Calculated properties

Al3V5 (space group C2/m); BEEF-vdW; density of states N(E) averaged over approximately EF ± 0.4 eV: 0.914 states/eV per atom